SG4 predicts that MgCdRh2N2 (P4/mmm) has a heat of formation of 0.10 eV atom⁻¹.

GGA-PBEsol gives TaCoGe (P4/nmm, #129) an average volume per atom of 13.8 A^3/atom.

HSE predicts that MgCd2ZnSe4 (Pm, #6) has a calculated minimum direct band gap of 2.085 eV.

SevenNet-0 (machine-learned potential) gives MgCd5S4Se2 (Cm, #8) an average volume per atom of 26.9 A^3/atom.

TM gives beta-Co2As2O7 (C2/m, #12) (remark: doubtful: it includes the strain energy of another functional's geometry) a heat of formation of -1.13 eV atom⁻¹.

r²SCAN predicts that In3GaAs4 (P-4m2) (remark: without LO-TO splitting) has a top zone-centre optical mode of 246 cm^-1.

HSE gives TiSi3C4 (Pmm2, #25) ((001) plane strained biaxially by +1%) a calculated minimum direct band gap of 2.347 eV.

HSE gives Be2PN3 (Cmc21, #36) (pressure: 5 GPa) a calculated minimum direct band gap of 6.459 eV.